Calculations on the V_{O}–H_{i} complex in HfSiO4 (I41/amd) (charge -2, spin 1/2, about C1 symmetry, nucleus: O with 1 Si at 1.72 Å and 2 Hf at 2.09 to 2.21 Å, 3.79 Å from the atom with the most spin) with DD-PBE0 on HSE06 geometries (remark: the sign means little, as η is near 1) yield a quadrupolar coupling constant χ of oxygen-17 of 2.82 MHz.

With r2SCAN on HSE06 geometries, we obtain for the C_{O} defect in monoclinic ZrO2 (P21/c) (charge +1, spin 1/2, on the O site with 3 Zr at a mean 2.09 Å, about C1 symmetry, nucleus: O with 4 Zr at 2.16 to 2.29 Å, 2.65 Å from the atom with the most spin) (remark: this charge is never the stable one) a quadrupolar coupling constant χ of oxygen-17 of -1.07 MHz and a ∫(ρ↑ − ρ↓) dV over the atom's Voronoi cell of 0.027 electrons.